We ran WC on MoGeSi [I4mm] and found that its DOS within ~0.2 eV of E$_{F}$ is 0.127 states/eV per atom. We ran PBEsol on Ta2NbCN2 [Pm] (on the lattice of Ta2VCN2) and found that its DOS within ~0.2 eV of E$_{F}$ is 0.225 states/eV per atom. We ran LDA on D019 Ti$_{3}$In (remark: doubtful) and found that its DOS within ~0.2 eV of E$_{F}$ is 0.888 states/eV per atom. We ran r²SCAN on Ba$_{4}$TlCdSn$_{2}$ [R-3m] (lattice parameters set to Ba$_{4}$HgCdSn$_{2}$ values) and found that its DOS within ~0.2 eV of E$_{F}$ is 0.688 states/eV per atom.